{"compound": "Zr2CeNaN4", "space_group": "R-3m, No. 166", "method": "PBEsol", "shear modulus [GPa]": 80, "elastic modulus [GPa]": 199}